| formula | symmetry | case | theory | bulk modulus B0 [GPa] | lab value |
|---|---|---|---|---|---|
| Hf4Os2Al3In3 | P-6m2 | 1 + 1 superlattice | PBEsol | 151 | - |
| ordered Hf0.5Ti0.5Cr2 | Pmma | 2/2 SL | r2SCAN | 206 | - |
| CsScO2 | R-3m | - | PBEsol+U | 103 | - |
| CuCNSe | R3m | - | PBEsol | 48 | - |
| CaCuAuSn2 | P2/m | 1 + 1 superlattice | PET-MAD-S 1.6 (machine-learned potential) | 68 | - |
| NiO | P4_2/mmc | - | r2SCAN | 215 | NiO (bunsenite, Fm-3m): bulk modulus 205 GPa (single crystal, 298 K, adiabatic) |
| RhNi3 | I4/mmm | - | PET-OMat-S (machine-learned potential) | 200 | - |
| ordered ZrIr2Sn0.5Si0.5 | Amm2 | 1/1 SL | PET-OMAD-S (machine-learned potential) | 198 | - |
| Cr6CoRh | Pm-3 | 1/1 SL | MACE-MPA-0 (machine-learned potential) | 168 | - |
| LiCo2Si | Fm-3m | - | LDA | 205 | - |
| Nb4P2BN | P-6m2 | 2/2 SL | PET-OMat-S (machine-learned potential) | 201 | - |
| CuNiO2 | P-4m2 | 2 + 2 superlattice | MACE-MPA-0 (machine-learned potential) | 110 | - |
| MnRuAs4 | P2/m | - | PET-OMat-S (machine-learned potential) | 135 | - |
| Zr2PdAuGa2 | P-6m2 | 1 + 1 superlattice | PET-OMAD-S (machine-learned potential) | 126 | - |
| Ta2Pd5Ir5 | P2/c | 2/2 SL | PET-OMAD-S (machine-learned potential) | 256 | - |
| Cu3AsSe4 | P-43m | - | MACE-MPA-0 (machine-learned potential) | 53 | - |